Crystal; Case; Functional; ¹H principal hyperfine coupling constant (smallest in magnitude) [MHz]; Intermediate-magnitude principal value of the ¹H hyperfine tensor [MHz]; Largest-magnitude principal value of the ¹H hyperfine tensor [MHz]
tetragonal rutile SnO₂; zinc substituting for tin next to a hydrogen interstitial defect, charge 0, spin 1/2, about C1 symmetry, nucleus: H with 1 O at 0.98 Å, part of the defect, 2.97 Å from the atom with the most spin; hybrid DFT (HSE06); -2.39; -2.72; 5.21